First-principles data

We ran PBE on Ti$_{2}$MoFe in P2/m (+2% uniaxial strain along [001], other dimensions held) and found that its near-Fermi-level density of states (DOS, window half-width ≈ 0.2 eV) is 1.153 states/eV per atom, its avg. Fermi velocity v$_{F}$ is 3.053 10⁵ m/s, its DOS spin polarization near E$_{F}$ is -1.78 %, its largest local magnetic moment (spin contribution) is 1.143 μ_B, its E$_{strained}$ − E$_{unstrained}$ is 3.545 meV/atom and its axial stress under uniaxial loading (tensile positive) is 3.874 GPa. When an atomically thin sheet of TiPbSe$_{2}$Te$_{2}$ is calculated with MS2, the near-Fermi-level density of states (DOS, window half-width ≈ 0.2 eV) is 0.495 states/eV per atom.